crystal & symmetry & case & theory & remark & result \\
\hline
Ga adatom on free-standing N-doped monovacancy graphene, with the 3 atoms around the C vacancy replaced by N & - & - & RPBE on r²SCAN+rVV10 geometries & the same calculation in r2SCAN+rVV10 missed its lab check & E$_{b}$ at the lowest-energy site, relative to the free atom (positive = bound) 3.57 eV; energy of the transition state for crossing the sheet, with the free atom as zero 0.02 eV; energy at the global minimum site vs. adatom on the pristine sheet -3.09 eV; relative energy of the pass-through transition state (zero: adatom on pristine sheet) 0.50 eV \\
boron–iodine neutral-atom pair in isolation & - & spin-polarized (unrestricted), lowest state found & scalar-relativistic Hartree-Fock & unlike r2SCAN's & twice the total spin projection (2S_z) at 0.45 Å 0.00; twice the total spin projection (2S_z) at 0.5 Å 0.00; twice the total spin projection (2S_z) at 1.1 Å 2 \\
amorphous InGaZnO$_{4}$ surface with an OH density of 6.9 nm⁻² & - & HfCl4 adsorbed on a full inhibitor layer of butanethiol (bound by BuSH + OH* → C4H9S* + H2O; 5.2 per nm²), in-plane cell area 1.16 nm², pressure of the gas 10 Pa & transition-state theory on rev-vdW-DF2//r²SCAN+rVV10 & not checked against measurements; one patch of a glass that a learned potential made; the slab has a lower form; with estimated vibrations & log10 θ$_{eq}$ of the intact molecule at 250 °C, neglecting reactions -13.0 \\
W at the Ir/SiO$_{2}$ coincidence phase boundary, (111) plane of Ir against the O-terminated (0001) plane of α-quartz SiO$_{2}$ & - & area per solute 0.83 nm², supercell with 13:4 surface cells, rotation angle 13.9°, in-plane strains in SiO$_{2}$ of -0.4% and -0.4% & RPBE & the same calculation in r2SCAN missed its lab check; an idealized interface, with no sites tried inside the SiO2; the partner has distorted; the fracture surfaces are metastable; the bare oxygen-rich face may have a lower form & Rice-Wang strengthening energy per solute atom (positive = strengthening, negative = embrittling), solute remaining on the Ir surface 0.90 eV \\
the gas-phase reaction TiCp(NMe2)3 + NH3 → Ti(NH2)(NMe2)3 + CpH & - & - & PBE0-D3(BJ) & not checked against measurements & heat of reaction at 298 K (ΔH, negative if exothermic) 64.3 kJ mol⁻¹; molar reaction entropy Δ_rS_m at 298 K and 1 bar 59 J/(mol K) \\
CuAu-I ordered In$_{0.5}$Ga$_{0.5}$As & P-4m2 & Pt atom occupying a Ga lattice site, total magnetization (μB): 0 for q = +1, 1 for q = 0 & DD-r²SCAN & the spin is unsure; such barriers missed their lab check, and real ones can be far lower & Marcus electron-capture barrier, q = +1 0.55 eV; classical h⁺ capture barrier (CCD curve crossing, q$_{initial}$ = 0) 0.08 eV; Marcus activation energy for hole capture by the defect in charge state 0 0.05 eV \\
surface reaction SiCl$_{3}$OCH(CH$_{2}$N(CH$_{3}$)$_{2}$)(CH$_{3}$)(ads) → dmap(ads) + SiCl$_{3}$(ads) on NiSi$_{2}$(111) (Si termination) & - & dmap: 1-dimethylamino-2-propoxide & harmonic transition-state theory on rev-vdW-DF2 & this method missed its lab check on barriers; a lower path, on which other bonds change too, may exist; only an estimate, as no saddle converged & log10 of the forward rate constant in s⁻¹ at 200 °C -2.9; log10 of the forward rate constant in s⁻¹ at 300 °C -0.3; log10 of the forward rate constant in s⁻¹ at 400 °C 1.6; log10 of the reverse rate coefficient in s⁻¹ per surface site at 300 °C, for unit coverages of the reacting species -6.8; base-10 logarithm of the reactive sticking coefficient at 300 °C -9.8 \\
C2H6 adsorbed on Si(100)-(2×1), with one F on each dimer atom & - & coverage 0.85 per nm², intact & r²SCAN+rVV10 & not checked against measurements & ΔE$_{ads}$ (negative means binding) -0.19 eV \\